CdBr2Cl3 (P-1), start: HSE06 | G0W0@HSE06 | lowest direct HSE06+G0W0 bandgap 4.44 eV | smallest vertical gap relative to the band gap Eg, both from HSE06-based G₀W₀ 0.00 eV